Calculated properties

| compound | space group | case | theory | remark | result |
|---|---|---|---|---|---|
| a-In–Ga–Zn–O with cation ratio In:Ga:Zn = 3:1:2 | - | O atom (bonded to 2 In and 2 Zn; 3.69 Å from the defect) at an O vacancy (charge +2; the missing O was bonded to 1 In, 2 Ga and 1 Zn; nearest metals Zn at 2.2 Å, Ga at 2.3 Å, Ga at 2.4 Å, In at 2.5 Å and Zn at 3.4 Å) | LAK on r²SCAN geometries | such values missed their lab check; a learned potential made the glass | ¹⁷O QCC (C_Q) -2.74 MHz |
| MgZn3Se4 | P-43m | interstitial Pt, an ordered alloy | r2SCAN | - | d$_{min}$(Pt–Se), q = +1 2.36 Å; d$_{min}$(Pt–Zn), q = 0 2.35 Å |
| SnSSe (Se-Sn-S from the bottom) on ZrS$_{2}$ bilayer with both layers on AbC sites | - | sites lettered from the bottom, anions in capitals, strained to a common lattice | rev-vdW-DF2 | not checked against measurements; sensitive to the choice of valence shells | van der Waals gap (distance between facing atomic planes) 3.002 Å |
| 4H-SiC | P63mc | S on C's site next to interstitial C, 4H polytype, charge +1, spin 1/2, on the hexagonal site of C, about C1 symmetry, nucleus: Si with 3 C at 1.80 to 1.85 Å and 1 S at 2.19 Å, 2.31 Å from the atom with the most spin | HSE06 | the isotropic part lacks core polarization | smallest-magnitude principal value of the ²⁹Si hyperfine tensor -50.7 MHz; middle principal silicon-29 HFC value by magnitude -53.3 MHz; ²⁹Si HF tensor principal value A$_{ii}$ (largest in magnitude) -68.2 MHz |
| SiH$_{2}$Cl$_{2}$ adsorbed on the Si-terminated (011) surface of MnP-type RhSi (axes b < a < c) with 8.8 Cl per nm² adsorbed beforehand | - | 1.58 nm² cell | rev-vdW-DF2 | this method missed its lab check on clean surfaces | adsorbate binding energy (negative = attractive) -0.32 eV |
| ZrSiO4 | I41/amd | Fe on Si's site | HSE06 | - | d$_{min}$(Fe–O), q = +2 1.62 Å; off-center displacement of Fe (charge state +2) 0.00 Å; d$_{min}$(Fe–O), q = +1 1.68 Å; off-center displacement of Fe (charge state +1) 0.00 Å; d$_{min}$(Fe–O), q = 0 1.74 Å; off-center displacement of Fe (charge state 0) 0.00 Å |
| 3C-GaP | - | vacancy-As pair (V$_{P}$–As$_{P}$), in the lowest form on its migration path | PBEsol | not checked against measurements | lowest of the three principal elastic dipole components, charge +1, Fermi level pinned to the VBM (positive = lattice dilation) -6.9 eV; P$_{2}$ (principal elastic dipole components ordered P$_{1}$ ≤ P$_{2}$ ≤ P$_{3}$, positive = expansive), q = +1, E$_{F}$ = E$_{VBM}$ -0.2 eV; maximum principal elastic dipole, charge +1, E$_{F}$ − E$_{VBM}$ = 0 (positive for expansion) 1.3 eV |
| sphalerite (ZnS) | - | antisite S on the Zn sublattice (S$_{Zn}$), net spin 0 μB at charge 0 and 1 μB at charge -1 | HISS | a lower electronic state was found; the carrier changes its orbital on the way; from an extrapolated curve; such barriers missed their lab check, and real ones can be far lower | classical electron capture barrier at charge 0 from the configuration coordinate diagram 0.01 eV |
| P-4m2 phase of GaAlAs$_{2}$ in which magnesium substitutes for 12.5% of the gallium atoms (1.4×10²¹ dopants per cm³) | - | ordered alloy, periodic array of neutral dopants, at the undoped r2SCAN lattice, no spin-orbit coupling | LAK on r²SCAN geometries | not checked against measurements | E$_{VBM}$ − E$_{F}$ of the pure host at equal hole concentration with a homogeneous compensating background charge 0.284 eV |
| rock salt AlN with Li on 12.5% of the cation sites and Hf on 25% of the cation sites | - | stress-free, one quasi-random Al30Hf12Li6N48 cell | r2SCAN | not checked against measurements | lattice parameter a 4.241 Å |
| Rh(111)-supported Pd4 cluster | - | lowest form found, unreacted with the surface | r²SCAN+rVV10 | this method missed its lab check; a larger cell may hold a lower, longer shape; the slab's magnetism may be an artefact; this method wrongly makes the bulk metal magnetic | energy per atom relative to the bulk metal 0.40 eV |
| the reaction cyclo[C(CH3)(SiI)CHCHCHCH]* → cyclo[C(CH3)(Si)CHCHCHCH]* + I* on Sc/Si-terminated ScSi(010) (axes c < a < b) | - | - | harmonic transition-state theory on RPBE//rev-vdW-DF2 | - | log10 k$_{fwd}$ (s⁻¹) at 200 °C 12.8; log10 k$_{fwd}$ (s⁻¹) at 300 °C 12.8; log10 k$_{fwd}$ (s⁻¹) at 400 °C 12.7; log10 of the site-normalized backward rate constant in s⁻¹ at unit coverages, 300 °C -11.9 |